First-principles data

formula	symmetry	case	method	remark	result
CH₃CCH(ads) → CH₃CC(ads) + H(ads) on Al/Cu-terminated η2-CuAl(001) in the b < c < a axis setting	-	-	harmonic transition-state theory on r²SCAN+rVV10//rev-vdW-DF2	the same calculation in rev-vdW-DF2 missed its lab check on barriers	log10 k_fwd (s⁻¹) at 200 °C -2.4; log10 k_fwd (s⁻¹) at 300 °C 0.3; log10 k_fwd (s⁻¹) at 400 °C 2.3; log10 of the reverse rate coefficient in s⁻¹ per surface site at 300 °C, for unit coverages of the reacting species 5.0; reactive sticking coefficient at 300 °C (log10) -0.4
SiO2 on 4H-SiC(11-20)	-	C vacancy (charge +2; 0.8 Å into the 4H-SiC from the interface; nearest its centre are O at 0.3 Å, Si at 1.7 Å and Si at 1.9 Å) in a stack	PBEsol on HSE06 geometries	atoms' shifts narrowly missed their lab check; one small model of the interface; atoms move off their sites	defect-induced initial-state C 1s core-level shift for one atom 3.2 Å from the defect center 0.97 eV; defect-induced initial-state Si 2p core-level shift for one atom 3.2 Å from the defect center 0.97 eV; defect-induced initial-state Si 2p core-level shift for one atom 3.3 Å from the defect center 1.28 eV
alpha-quartz silicon dioxide	-	P–Mg complex (P_Si–Mg_Si), in its lowest form at each charge	HSEsol	the supercell may bias an open shell's anisotropy; not checked against measurements	slope of the defect formation energy versus biaxial strain in the (001) plane (tensile positive) for charge state 0 -36 meV/%; strain sensitivity of the defect formation energy under [100] uniaxial tensile stress, signed minimum over orientations (q = 0) -44 meV/%; dE_f/dε for uniaxial stress ∥ [100] (ε > 0 in tension, q = 0, max. over orientations) 26 meV/%
the gas-phase ligand exchange MoBr4 + SiH3N(CH3)2 → Mo(N(CH3)2)Br3 + SiH3Br	-	-	PBE0-D3(BJ)//ωB97X-D3(BJ)	not checked against measurements	molar reaction enthalpy ΔrH at T = 298 K -24.3 kJ/mol
prereaction complex for the ligand exchange Nb(CH₃)Cl₄(g) + Al(CH₃)₃(g) → Nb(CH₃)₂Cl₃(g) + Al(CH₃)₂Cl(g)	-	singlet	r²SCAN-D4//ωB97X-D3(BJ)	not checked against measurements	enthalpy change from the free reactants at 298 K -27.9 kJ/mol
dangling bond of N3≡Ga• type near the SiO₂ interface with both polar faces of Al₀.₂₅Ga₀.₇₅N	-	0.6 Å into the Al0.25Ga0.75N from interface 1, the metal face, (0001), of Al0.25Ga0.75N against SiO2, total charge 0, reaction: among the atoms of Ga-H + H2O, a step that breaks Ga-H, Ga-O and O-H and forms Al-O, Ga-O and H-H	RPBE	one path at one site in one model; may include a change elsewhere in the stack; not checked against measurements	reaction energy, ΔE 0.87 eV
amorphous In-Ga-Zn-O (In:Ga:Zn = 5:1:6)	-	O atom (bonded to 2 In and 2 Zn; 2.09 Å from the defect) at an O vacancy with one H 3.7 Å away (charge -1; as H on metal; the missing O was bonded to 2 In and 2 Zn; the metals nearest to the vacant site are Zn at 1.8 Å, In at 2.0 Å, Zn at 2.3 Å, In at 2.7 Å and In at 3.4 Å)	LAK on r²SCAN geometries	such values missed their lab check; a learned potential made the glass; it may ionize in a larger cell; metals trap two of the electrons, and in HSE06 such forms are almost never as stable as charge +1	nuclear quadrupole coupling constant C_Q of ¹⁷O 2.51 MHz
the aqueous cleavage of the Si-N bond of Si(NH2)2F-NHSiH3 (a cluster model of silicon nitride) by water (helped by H3PO4)	-	3 further explicit waters, etchant at 1 mol/L, associative path	B3LYP-D4/C-PCM	this method missed its lab check; probably overstates the barrier, as another protonated group would leave first; another of the molecules may react from a side branch more easily; ωB97M-V's Si-N barriers are far below those from measured etch rates	ΔG(lower → upper point) at T = 25 °C using the barrier-determining pair from ωB97M-V 59.3 kJ/mol
a single Na adatom on bare anatase TiO2(101)	-	-	transition-state theory on rev-vdW-DF2 with r²SCAN+rVV10's prefactor	the same calculation in r2SCAN+rVV10 missed its lab check on barriers	per-path rate constant for hopping in the direction with the second-lowest barrier at 25 °C 0.0018 s⁻¹; per-path rate constant for hopping in the direction with the second-lowest barrier at 100 °C 2.5 s⁻¹; per-path rate constant for hopping in the direction with the second-lowest barrier at 250 °C 9700 s⁻¹; per-path rate constant for hopping in the direction with the second-lowest barrier at 400 °C 940000 s⁻¹
In-Ga-O in the amorphous phase (In:Ga at. ratio 2:1)	-	defect-free	LAK on r²SCAN geometries	such values missed their lab check; a learned potential made the glass	gallium-71 mean absolute C_Q (max of 8 quenched samples) 19.5 MHz; 1σ dispersion of the mean absolute C_Q(⁷¹Ga) over 8 quenched samples 1.5 MHz
gas-phase reaction [ZnMeI]2 → 2 ZnMeI	-	-	ωB97M-V//PBE0-D3(BJ)	not checked against measurements	reaction Gibbs free energy at 298 K and 1 bar 13 kJ/mol; reaction Gibbs free energy at 500 K and 1 bar -17 kJ/mol; reaction Gibbs free energy at 700 K and 1 bar -47 kJ/mol
rutile stannic oxide	P4₂/mnm	substitutional Ca on the Sn site, charge +1, spin 3/2, about Cs symmetry, nucleus: O with 2 Sn at 2.13 to 2.14 Å and 1 Ca at 2.32 Å, with the most spin, mean of 3 alike	DD-PBE0 on HSE06 geometries	the ground state is unsure	¹⁷O isotropic hyperfine coupling constant -15.9 MHz; electron–nuclear dipolar coupling constant T for ¹⁷O (A∥ = A_iso + 2T) -43.3 MHz; ¹⁷O NQCC -14.0 MHz; ∫(ρ↑ − ρ↓) dV over the atom's Voronoi cell 0.883 electrons
hydrolysis of the Si–F bond of Si(OH)₃-F in water	-	6 further explicit waters, in pure water, an alternative to the lowest path found, associative path	PBE0-D3(BJ)/SMD//B3LYP-D4	this method missed its lab check	overall free-energy barrier ΔG‡ (25 °C, largest climb from the reactants or any earlier minimum) 72.8 kJ/mol
gaseous BMe3(thf)	-	name: trimethyl(tetrahydrofuran)boron	B2GP-PLYP-D3(BJ)//ωB97X-D3(BJ)	not checked against measurements	vertical IP 9.42 eV; IP_ad 7.90 eV
polar orthorhombic (Pca21) Hf0.25Zr0.75O2 with Sc on 12.5% of the cation sites and compensating vacancies on 3.12% of the O sites	-	stress-free, one quasi-random Zr21Hf7Sc4O62 cell	r2SCAN	not checked against measurements	calculated electronic band gap (counting any defect levels) 4.1 eV
bare Rh(111) surface	-	ordered monolayer of the carboxylic acid C13H23F3O2 (R-COOH → RCOO* + ½ H2, R = 12,12,12-trifluorododecyl)	r²SCAN+rVV10 on rev-vdW-DF2 geometries	this kind of calculation missed its lab check	grafting density σ with minimum energy per molecule (σ = 3.22, 4.02 or 4.6) 4.02 molecules/nm²
protolysis CoCl₂ + (CH₃)₃CNH₂ → Co((CH₃)₃CNH)Cl + HCl (gas phase)	-	-	collision-limit rate theory on r²SCAN-D4//ωB97X-D3(BJ)	the same calculation in ωB97M-V missed its lab check on rates; no saddle was found, and the real rate may be far lower; the pair may be trapped as a complex	log10 of an upper limit on the rate constant (cm³ molecule⁻¹ s⁻¹) at 100 °C in the high-pressure limit -19.3; log10 of an upper limit on the rate constant (cm³ molecule⁻¹ s⁻¹) at 200 °C in the high-pressure limit -17.3; log10 of an upper limit on the rate constant (cm³ molecule⁻¹ s⁻¹) at 300 °C in the high-pressure limit -15.9; log10 of an upper limit on the rate constant (cm³ molecule⁻¹ s⁻¹) at 400 °C in the high-pressure limit -15.0
O at an interstitial site in amorphous Ga-Zn oxide (Ga:Zn = 1:2 at. ratio)	-	mean over sites	HSE06	a learned potential made the glass; not checked against measurements; it may sooner change its charge at most sites; a lower hop is often missed	lowest single-hop barrier (charge 0, the O-O bond passes to another pair of O) 1.51 eV
Ni₅Al₃	Cmmm	vacancy–O complex (V_Ni–Oᵢ), vacancy on the 2a Ni site, with the a axis shorter than b	r2SCAN	not checked against measurements; a lower pair with a displaced host atom isn't counted	relative formation energy of O (most stable site = 0) under extreme Ni-rich conditions, at which a native defect forms at no energy cost 0.70 eV; relative formation energy of O (most stable site = 0) under extreme Al-rich conditions, at which a native defect forms at no energy cost 0.70 eV; relative formation energy of O (most stable site = 0) at chemical potentials midway between the two limits 0.70 eV
reaction Ni(CH2CHCH2)(Cp)* → Ni(CH2CHCH2)* + (Cp)* on Si-terminated NiSi2(111) precovered with 7.8 Cl per nm²	-	1.15 nm² cell	rev-vdW-DF2	this method missed its lab check on clean surfaces' barriers; the surface itself rearranges; the layer rearranges into a higher form than its reference, and a lower one may exist; DFT didn't follow the whole path; it binds differently on the clean surface; the clean surface's value is doubtful	change in transition-state energy from the clean surface, with both energies relative to the gas 3.24 eV
gas-phase dissociative electron attachment e⁻ + MoCl3(NCMe) → MoCl2(NCMe) + Cl⁻	-	NCMe: acetonitrile	CCSD(T)//ωB97X-D3(BJ)	not checked against measurements	0 K thermochemical limit for the reaction -0.56 eV
a regular As-As bond with added H and F near the interface of Al2O3 on As-terminated In0.5Ga0.5As(001)	-	1.2 Å into the In0.5Ga0.5As from interface 1, the upper As-terminated (001) face of In0.5Ga0.5As against Al2O3	HSE06	one site in one model; the defect moves or rebonds away from this site; includes a wider rearrangement of the stack; not checked against measurements	energy released on binding free H and F atoms, with the system held at charge +2 throughout 7.28 eV
OH-terminated m-ZrO₂(1̄11) (4.5 bridging OH nm⁻²)	-	N atom (bonded to 2 C and Si) of intact adsorbed SiH(NMe2)3, coverage 0.75 per nm²	PBEsol ΔSCF on r²SCAN+rVV10 geometries	its lab check passed, but had no case like this; a bond of the surface opens	BE(N 1s) relative to E_vac of the surface prior to adsorption (single-line experimental calibration) 403.95 eV
gallium antimonide (GaSb)	-	antisite Sb on the Ga sublattice, in its lowest form at each charge	DD-r²SCAN	not checked against measurements	Ω_rel at q = 0 24.8 Å3; slope of the defect formation energy versus biaxial strain in the (001) plane (tensile positive) for charge state 0 -98 meV/%; dE_f/dε (uniaxial stress ∥ [110], tensile ε > 0, q = 0) -48 meV/%